Simulation summary

* PF3 adsorbed on Ru(0001) precovered with 3.8 N per nm², 1.59 nm² cell: rev-vdW-DF2 (remark: this method missed its lab check on clean surfaces; the clean surface's cell may differ in width) ΔE_ads relative to the clean surface (positive = weaker adsorption) 0.17 eV
* HCl on Cl-precovered Mo(321) (9.0 Cl/nm²), 1.11 nm² of surface per periodic cell: r²SCAN+rVV10//rev-vdW-DF2 (remark: the same calculation in rev-vdW-DF2 missed its lab check on clean surfaces; an adsorbed state may be short-lived; it binds differently on the clean surface) ΔE_ads relative to the clean surface (positive = weaker adsorption) 0.29 eV